{"compound": "initially clean Al(111) surface with O at a coverage of 1.2 × 10¹⁴ cm⁻²", "system": "recoil ejection of Al from the surface, Al pushed directly away from the surface along its normal, 9 Al-Al and 1 Al-O bonds holding it, 0.76 Å beneath the uppermost atom, 0.83 nm² cell at 0 K", "method": "r2SCAN molecular dynamics", "remark": "this method missed its lab check on differences between elements' cohesive energies; from the kinematics of one elastic head-on hit from behind, so not a sputtering threshold", "minimum incident He ion energy to reach the recoil threshold [eV]": 11.3, "minimum incident Ne ion energy to reach the recoil threshold [eV]": 5.20, "minimum incident Ar ion energy to reach the recoil threshold [eV]": 5.29, "minimum incident Kr ion energy to reach the recoil threshold [eV]": 6.90, "minimum incident Xe ion energy to reach the recoil threshold [eV]": 8.99, "threshold electron energy for knock-on ejection [keV]": 59.1}
{"compound": "reconstructed, initially unterminated m-HfO2(001) with 2 Cl substituting for each O (2.8 per nm²)", "system": "recoil ejection of Cl from the surface, Cl sitting 2.26 Å below the top atom, 3-fold coordinated to substrate Hf, kicked straight out along the normal, lateral cell area 1.06 nm², 0 K", "method": "r2SCAN molecular dynamics", "remark": "not checked against measurements; the fragment may still share charge with the slab where its flight was stopped; from the kinematics of one elastic head-on hit from behind, so not a sputtering threshold", "minimum incident He ion energy to reach the recoil threshold [eV]": 20.0, "minimum incident Ne ion energy to reach the recoil threshold [eV]": 7.91, "minimum incident Ar ion energy to reach the recoil threshold [eV]": 7.34, "minimum incident Kr ion energy to reach the recoil threshold [eV]": 8.75, "minimum incident Xe ion energy to reach the recoil threshold [eV]": 10.9, "threshold electron energy for knock-on ejection [keV]": 107}
{"compound": "H-terminated Si(110) (one H per surface Si) after addition of 1.6 HF per nm²", "system": "recoil ejection of H from the surface, T = 0 K, cell area A = 1.25 nm², outward recoil ⊥ surface, H bound to 1 surface Si, height −0.71 Å relative to the topmost atom", "method": "r2SCAN molecular dynamics", "remark": "this method missed its lab check on differences between elements' cohesive energies; from the kinematics of one elastic head-on hit from behind, so not a sputtering threshold", "minimum incident He ion energy to reach the recoil threshold [eV]": 6.72, "minimum incident Ne ion energy to reach the recoil threshold [eV]": 23.8, "minimum incident Ar ion energy to reach the recoil threshold [eV]": 45.0, "minimum incident Kr ion energy to reach the recoil threshold [eV]": 91.9, "minimum incident Xe ion energy to reach the recoil threshold [eV]": 143, "threshold electron energy for knock-on ejection [keV]": 1.98}
{"compound": "initially bare Mo(110), then modified (added N: 14.3 per nm²)", "system": "recoil ejection of N from the surface, kick along the outward normal to the N atom, which has 2 N-Mo bonds to the surface and is outermost, 0.84 nm² cell at 0 K", "method": "r2SCAN molecular dynamics", "remark": "this method missed its lab check on differences between elements' cohesive energies; a weaker kick sends it skimming sideways, and might free it in the end; from the kinematics of one elastic head-on hit from behind, so not a sputtering threshold", "minimum incident He ion energy to reach the recoil threshold [eV]": 11.5, "minimum incident Ne ion energy to reach the recoil threshold [eV]": 8.20, "minimum incident Ar ion energy to reach the recoil threshold [eV]": 10.3, "minimum incident Kr ion energy to reach the recoil threshold [eV]": 16.2, "minimum incident Xe ion energy to reach the recoil threshold [eV]": 22.8, "threshold electron energy for knock-on ejection [keV]": 48.4}
{"compound": "OH-bearing amorphous InGaZnO4 in reconstructed form, with OH exchanged for Cl at 3.4 per nm²", "system": "recoil ejection of Zn from the surface, Zn given momentum along the outward surface normal, 3 Zn-O and 1 Zn-Cl bonds to the rest of the surface, Δz = 1.79 Å below the highest atom, 1.16 nm² cell, 0 K", "method": "r2SCAN molecular dynamics", "remark": "not checked against measurements; it probably has to squeeze past another atom; a learned potential made the glass; from the kinematics of one elastic head-on hit from behind, so not a sputtering threshold", "minimum incident He ion energy to reach the recoil threshold [eV]": 65.3, "minimum incident Ne ion energy to reach the recoil threshold [eV]": 19.7, "minimum incident Ar ion energy to reach the recoil threshold [eV]": 15.1, "minimum incident Kr ion energy to reach the recoil threshold [eV]": 14.4, "minimum incident Xe ion energy to reach the recoil threshold [eV]": 16.0, "threshold electron energy for knock-on ejection [keV]": 322}
{"compound": "initially bare cubic TaN(100), then modified (N replaced by 3 F: 5.2 per nm²)", "system": "recoil ejection of F from the surface, kick along the outward normal to the F atom, which has 2 F-Ta bonds to the surface and is outermost, 0.77 nm² cell at 0 K", "method": "r2SCAN molecular dynamics", "remark": "not checked against measurements; the fragment may still share charge with the slab where its flight was stopped; from the kinematics of one elastic head-on hit from behind, so not a sputtering threshold", "minimum incident He ion energy to reach the recoil threshold [eV]": 10.7, "minimum incident Ne ion energy to reach the recoil threshold [eV]": 6.15, "minimum incident Ar ion energy to reach the recoil threshold [eV]": 7.03, "minimum incident Kr ion energy to reach the recoil threshold [eV]": 10.2, "minimum incident Xe ion energy to reach the recoil threshold [eV]": 13.9, "threshold electron energy for knock-on ejection [keV]": 50.7}
{"compound": "initially clean Cu(110) surface with Cl at a coverage of 8.4 × 10¹⁴ cm⁻²", "system": "recoil ejection of Cl from the surface, Cl sitting 0.41 Å below the top atom, 3-fold coordinated to substrate Cu, kicked straight out along the normal, lateral cell area 0.72 nm², 0 K", "method": "r2SCAN molecular dynamics", "remark": "this method missed its lab check on differences between elements' cohesive energies; from the kinematics of one elastic head-on hit from behind, so not a sputtering threshold", "minimum incident He ion energy to reach the recoil threshold [eV]": 9.49, "minimum incident Ne ion energy to reach the recoil threshold [eV]": 3.74, "minimum incident Ar ion energy to reach the recoil threshold [eV]": 3.47, "minimum incident Kr ion energy to reach the recoil threshold [eV]": 4.14, "minimum incident Xe ion energy to reach the recoil threshold [eV]": 5.17, "threshold electron energy for knock-on ejection [keV]": 53.1}
{"compound": "α-quartz SiO2(10-10) with 7.6 vicinal silanols per nm²", "system": "recoil ejection of O from the surface, O sitting 1.12 Å below the top atom, 2-fold coordinated to substrate Si, kicked straight out along the normal, lateral cell area 1.31 nm², 0 K", "method": "r2SCAN molecular dynamics", "remark": "not checked against measurements; from the kinematics of one elastic head-on hit from behind, so not a sputtering threshold", "minimum incident He ion energy to reach the recoil threshold [eV]": 18.6, "minimum incident Ne ion energy to reach the recoil threshold [eV]": 12.1, "minimum incident Ar ion energy to reach the recoil threshold [eV]": 14.6, "minimum incident Kr ion energy to reach the recoil threshold [eV]": 22.1, "minimum incident Xe ion energy to reach the recoil threshold [eV]": 30.7, "threshold electron energy for knock-on ejection [keV]": 80.4}
{"compound": "Ru(0001), with a quarter layer of O in hcp hollows (2×2)", "system": "recoil ejection of Ru from the surface, Ru pushed directly away from the surface along its normal, 10 Ru-Ru and 1 Ru-O bonds holding it, 1.14 Å beneath the uppermost atom, 1.01 nm² cell at 0 K", "method": "r2SCAN molecular dynamics", "remark": "this method missed its lab check on differences between elements' cohesive energies; it probably has to squeeze past another atom; from the kinematics of one elastic head-on hit from behind, so not a sputtering threshold", "minimum incident He ion energy to reach the recoil threshold [eV]": 62.8, "minimum incident Ne ion energy to reach the recoil threshold [eV]": 16.6, "minimum incident Ar ion energy to reach the recoil threshold [eV]": 11.3, "minimum incident Kr ion energy to reach the recoil threshold [eV]": 9.29, "minimum incident Xe ion energy to reach the recoil threshold [eV]": 9.37, "threshold electron energy for knock-on ejection [keV]": 322}